DFT results

Compound; Symmetry; Case; Method; Remark; Result
MgLaTl; #189; +1.6% uniaxial strain along [11-20]; r2SCAN; doubtful; density of states within about 0.2 eV of the Fermi level 0.168 states/eV per atom
In2GaAlO6; R3; -; PBE; -; "lattice constant a 5.260 Å; lattice constant c 13.79 Å; density 6.367 g/cm³; mean distance to the nearest neighbour 1.974 Å"
Ba2MnCdO4; #123; -2.4% biaxial strain in the (001) plane; PBEsol; -; volume 16.6 Å³ per atom
Cu2CrSiO5; P4/nmm; -; PBE+U; -; largest spin moment on one atom 2.900 μB
Ti4C3; #166; -1.5% biaxial strain in the (10-10) plane; GFN1-xTB (tight binding); doubtful: it relaxed to a cell whose proportions differ from the given one's by over 8%; "energy relative to the unstrained cell 1.862 meV/atom; mean in-plane stress, positive in tension -1.656 GPa"
ordered Sn0.5Si0.5C2; #156; -; AM05; doubtful: it includes the strain energy of another functional's geometry; formation energy 0.89 eV per atom
TaSiC2; P63mc; -; PBEsol; -; density of states within about 0.2 eV of the Fermi level 0.354 states/eV per atom
HfSiC2; #186; +1.5% biaxial strain in the (0001) plane, other dimensions held; PBE; -; "mean distance to the nearest neighbour 1.992 Å; shortest distance from C to its first shell of neighbours 1.909 Å; longest distance from C to its first shell of neighbours 2.227 Å"
alpha-quartz silicon dioxide; -; +2% biaxial strain in the (0001) plane; non-SCC DFTB (tight binding); -; "energy relative to the unstrained cell 2.231 meV/atom; mean in-plane stress, positive in tension 1.399 GPa"
ZrCl3; P63/mcm; -; PBE; doubtful; density of states within about 0.2 eV of the Fermi level 0.386 states/eV per atom
Mo4N3; #139; -; PBEsol; -; density of states within about 0.2 eV of the Fermi level 0.877 states/eV per atom
MoCrNi2; P4/mmm; -; PBEsol; doubtful; "density of states within about 0.2 eV of the Fermi level 1.269 states/eV per atom; mean Fermi velocity 2.757 10⁵ m/s"